Simulation summary

HfSi2N4 [R-3m] by HSE06+D3 => magnetic moment 0.00 μB per atom